Calculated properties

crystal	symmetry	method	result
Ag4Fe2InAlO8	C2/m	r²SCAN	net spin moment 0.00 μB/atom
Cu5TeS4	I-4m2	r2SCAN+rVV10	ΔHf -0.23 eV per atom
Al2V2O7	C2/c	HSE	cell volume per atom 11.4 Å3/atom
PdRuO2	P21/m	r²SCAN	maximum local moment m_max 0.59 μB; μ_0M_s 0.00 T; magnitude of the spin polarization at the Fermi level 0.00 %; energetic preference for ferromagnetism over the lowest-lying alternative ordering -6 meV per magnetic atom
cubic sodium selenoantimonate(110) surface	-	r2SCAN+rVV10	ionisation energy 4.70 eV
CuGa3O6	P2/c	r²SCAN	cell volume per atom 9.6 Å3/atom
Bi3Ni3O11	Pn-3	r²SCAN	computed minimum direct energy gap 0.34 eV; computed band gap including spin-orbit coupling 0.06 eV
Co2PtB	Cmcm	r²SCAN	maximum local moment m_max 1.52 μB; μ_0M_s 0.83 T; magnitude of the spin polarization at the Fermi level 44 %; energetic preference for ferromagnetism over the lowest-lying alternative ordering 32 meV per magnetic atom